Simulation summary

Task: estimate the HSE06 on r²SCAN geometries result for an O atom (bonded to 2 In and 2 Zn; 2.75 Å from the defect) at interstitial H (charge +1; as a hydroxyl; nearest metals Zn at 2.3 Å, In at 2.5 Å, In at 2.6 Å, Ga at 2.8 Å and Zn at 3.0 Å) in amorphous InGaZnO4 (remark: such values missed their lab check; a learned potential made the glass; the sign means little, as η is near 1).
Answer: quadrupole coupling C_Q of ¹⁷O -2.21 MHz

Q: What does PBE0-D3(BJ)//ωB97X-D3(BJ) give for gaseous GeF4(PH3) (name: tetrafluoro(phosphine)germanium) (remark: not checked against measurements)?
A: The vertical ionization energy is 11.44 eV, the adiabatic ionization energy (the cation is in loosely held pieces) is 9.58 eV, the adiabatic electron affinity (the anion is in loosely held pieces) is 1.52 eV and the anion vertical detachment energy (the anion is in loosely held pieces) is 3.90 eV.

Task: estimate the r²SCAN+rVV10//rev-vdW-DF2 result for the reaction CH3C* → CH3* + C* on Ni/Si-terminated NiSi(111) (remark: not checked against measurements; the surface itself rearranges).
Answer: reaction energy (each species adsorbed separately) -0.30 eV

Q: What does PBE0-D3(BJ)//ωB97X-D3(BJ) give for dissociative electron attachment to gas-phase MoCl<sub>3</sub>I yielding I⁻ and MoCl<sub>3</sub> (remark: not checked against measurements)?
A: The thermochemical threshold energy at 0 K is -0.77 eV.

Task: estimate the HSE06 result for w-Al<sub>0.67</sub>Sc<sub>0.33</sub>N with 4.17% of the anion sites occupied by C and 4.17% by O (zero pressure, one Al<sub>32</sub>Sc<sub>16</sub>C<sub>2</sub>N<sub>44</sub>O<sub>2</sub> SQS) (remark: the same calculation in r2SCAN+rVV10 missed its lab check).
Answer: electromechanical coupling kt² 21.2 %

Q: What does PBEsol give for Cu segregated at the Σ9 (221)[1-10] symmetric tilt grain boundary in fcc Ir (one segregated atom for every 0.89 nm² of boundary) (remark: only its sign in r2SCAN was checked against measurements)?
A: The Rice-Wang change in the work of separation per solute atom (negative if embrittling) (solute at its most stable site on either fracture surface) is -0.68 eV.

Task: estimate the r2SCAN result for Hf<sub>0.5</sub>Zr<sub>0.5</sub>O<sub>2</sub> (polar orthorhombic Pca2₁) doped with Sb on 6.25% of the cation sublattice and charge-balanced by vacancies on 1.56% of O sites (0 GPa, Hf<sub>15</sub>Zr<sub>15</sub>Sb<sub>2</sub>O<sub>63</sub> quasirandom supercell, single configuration, single domain, 1-axis on the long axis, 3-axis on the polarization vector as defined from cubic fluorite) (remark: not checked against measurements).
Answer: piezoelectric constant e33 -1.16 C/m², piezoelectric constant e31 -1.79 C/m², piezoelectric constant e32 -1.45 C/m², piezoelectric constant e15 -0.34 C/m² and piezoelectric constant e24 0.65 C/m²

Q: What does r2SCAN give for the bcc Mo(110) / 4 atomic planes of fcc Rh(111) / bcc Mo(110) junction (bottom-to-top order, 5:6:5 commensurate interface supercell (surface cells per layer), max. strain 2.8%, layer-to-layer twist of close-packed rows 19°, then 19°) (remark: an idealized interface)?
A: The interlayer spacing (between the Rh and the upper Mo) is 2.26 Å and the shortest Rh-Mo distance (between the Rh and the upper Mo) is 2.44 Å.

Task: estimate the RPBE//rev-vdW-DF2 result for CH3C(CH3)NCHC adsorbed on Si-terminated CoSi2(111) (remark: the same calculation in rev-vdW-DF2 missed its lab check).
Answer: formation energy (against CH4(g), NH3(g) and H2(g)) 6.92 eV

Q: What does CCSD(T)//ωB97X-D3(BJ) give for the gas-phase ion-pair formation e⁻ + HfBr(NMe2) → Hf(NMe2)⁺ + Br⁻ + e⁻ (remark: not checked against measurements; the spin-orbit correction may lower a closed shell slightly too much; spin-contaminated)?
A: The thermochemical threshold energy at 0 K is 7.24 eV.

Task: estimate the rev-vdW-DF2//r²SCAN+rVV10 result for Mo(CO)6 adsorbed on a full inhibitor layer of HCOOH (bound by HCOOH + OH* → CHO2* + H2O; 4.5 per nm²) on amorphous Al<sub>2</sub>O<sub>3</sub> surface with an OH density of 7.2 nm⁻² (1.11 nm² supercell) (remark: not checked against measurements; one patch of a glass that a learned potential made; the slab has a lower form).
Answer: molecular adsorption energy (negative if bound) -0.42 eV

Task: estimate the r²SCAN+rVV10 result for (Y,Ta)-codoped Hf<sub>0.5</sub>Zr<sub>0.5</sub>O<sub>2</sub> in the non-polar Pbcn phase, with Y on 6.25% and Ta on 6.25% of cation sites (zero pressure, one Hf<sub>14</sub>Zr<sub>14</sub>Y<sub>2</sub>Ta<sub>2</sub>O<sub>64</sub> SQS) (remark: not checked against measurements).
Answer: energy relative to the polar Pca21 phase 79.7 meV per formula unit